Simulation summary

Crystal & Case & Functional & Remark & Thermodynamically stable charge state for all Fermi levels in the Si$_{0.75}$Ge$_{0.25}$ gap [e] \\
\hline
O vacancy near the SiO$_2$/Si$_{0.75}$Ge$_{0.25}$(110) interface, Si$_{0.75}$Ge$_{0.25}$ coherently strained to Si & 0.3 Å into the amorphous SiO2 from interface 1, at a site bonded to 2 Si & HISS & one site in one model; shallow levels aren't counted & 0.00 \\
Si vacancy with added 4 H near the interface of HfO2/SiO2 on Si0.75Ge0.25(001) strained to Si & 3.1 Å into the Si0.75Ge0.25 from interface 1, the upper (001) face of Si0.75Ge0.25 against SiO2 & r2SCAN meta-GGA & one site in one model; shallow levels aren't counted & 0.00 \\
In on Si's site near the interface of pseudomorphic Si0.75Ge0.25 on Si(001) & 3.4 Å into the Si0.75Ge0.25 from interface 1 & HSE06 hybrid DFT & one site in one model; shallow levels aren't counted & -1 \\